We ran DFT (r2SCAN) on CuAlS2 in P42/m and found that its bulk modulus is 14 GPa. Experiment gives CuAlS2 (chalcopyrite, I-42d) a bulk modulus of 94 GPa. We ran MACE-MPA-0 (machine-learned potential) on K2PdSe2 in Cmc21 and found that its bulk modulus is 25 GPa.